Calculated properties

compound & symmetry & case & functional & result \\
\hline
Nb$_{2}$V$_{4}$CrMnSiB$_{4}$ & P4/mcc & - & r2SCAN meta-GGA & largest atomic moment 1.57 μB; magnetisation 0.00 T; size of the spin polarisation at Fermi level 0.00 %; lead of parallel spins over the best other order -11 meV per magnetic atom \\
TiVAs$_{2}$ & P-3m1 & double counting: fixed, bands: pbesol, kelvin: 600 & PBEsol+DMFT at 600 K with a fixed double counting, paramagnetic & paramagnet's gap by DMFT 0.0 eV; mass enhancement by DMFT 2.70; electronic heat capacity coefficient γ by DMFT, per formula unit 23.9 mJ/(mol K²); paramagnet's largest lasting local moment along one axis by DMFT 1.62 μB; largest instantaneous local moment along one axis by DMFT 2.37 μB \\
SrCuCrF6 & P-1 & - & r2SCAN+U & volume 15 Å³/atom \\
K$_{3}$Mn$_{4}$Ta$_{3}$O$_{17}$ & P3m1 & - & r2SCAN meta-GGA & density 6.36 g/cm³; energy above competing phases 32 meV/atom; cohesive energy 5.73 eV/atom \\
NaGaSn$_{7}$ & R3m & - & r2SCAN+rVV10 & energy of formation -0.1 eV/atom \\
LaMn3C & R-3m & - & r2SCAN meta-GGA & net moment 0.0 μB/atom \\
IrMoO5 & P-1 & - & r2SCAN+rVV10 & density 7.73 g/cm³; energy above competing phases 25 meV/atom; cohesive energy 5.57 eV/atom; states at Fermi level 0.24 per eV per atom \\
Re$_{2}$FeB (11-20) & P6$_{3}$/mmc & - & r2SCAN meta-GGA & surface energy 3.3 J/m2 \\